DFT results

- Bi2Al4O9 (space group Pbam), neutral Bi vacancy, 30-atom cell: r²SCAN+rVV10 calculated widest gap near the Fermi level 3.408 eV, calculated gap between filled and empty levels 0.000 eV
- (10-10) hexagonal C1 Si1 surface (space group P6<sub>3</sub>/mmc), film 12.4 angstroms in thickness: PBE density of states within about 0.2 eV of the Fermi level 0.346 states/eV per atom
- (100) MoSi2-type Hf<sub>2</sub>Cu surface, film 7.8 angstroms in thickness: PET-OMat-S (machine-learned potential) surface energy 1.94 J/m2
- (001) monoclinic B3 Fe4 surface (space group C2/c), film 7.5 angstroms in thickness: PBE density of states within about 0.2 eV of the Fermi level 0.712 states/eV per atom, spin polarisation near the Fermi level -39.39 %, largest spin moment on one atom 2.302 μB
- HfTaB4 (space group Immm): PBEsol density 11.92 g/cm³, mean distance to the nearest neighbour 2.012 Å, lattice constant a 3.111 Å, lattice constant b 5.376 Å, lattice constant c 6.711 Å, mean distance from Hf to its 12 nearest neighbours 2.456 Å
- rocksalt LiBr (space group Fm-3m), chlorine-for-bromine substitution, sublattice concentration 1/16: PBE (remark: doubtful: it includes the strain energy of another functional's geometry) substitution energy -0.40 eV
- (11-20) rhombohedral Al2 As5 Ga1 In2 surface (space group R3m), film 4.2 angstroms in thickness: PBE electron affinity 3.63 eV
- monoclinic Hf2 O8 Ti1 Zr1 (space group C2/m), neutral titanium-on-hafnium antisite defect, simulation box of 36 atoms: PBE mean outward shift of the defect site's first shell of neighbours -0.072 Å, largest shift of a host atom 0.189 Å
- tetragonal O8 Si1 Sn1 Zn4 (space group I-4), neutral copper in an interstitial position, 28-atom supercell, elemental reference states: LAK (remark: doubtful: it includes the strain energy of another functional's geometry) defect formation energy 3.21 eV
- Hf3Mo2WC3N3 (space group P31m): revPBE (remark: doubtful: it includes the strain energy of another functional's geometry) energy of mixing from HfMoCN and HfWCN in the P3m1 structure -1.496 meV/atom
- monoclinic N3 Sc2 Y1 (space group C2/m), neutral scandium monovacancy (site 1 of 2), simulation box of 24 atoms: PBE (remark: doubtful: the moment doesn't fit the electron count, so bands are partly filled on this k-mesh) net spin moment of the cell 1.595 μB, largest spin moment on one atom 0.280 μB
- (11-20) trigonal ordered InAs<sub>0.5</sub>Sb<sub>0.5</sub> surface (space group P3m1), film 4.4 angstroms in thickness: PBEsol electron affinity 3.65 eV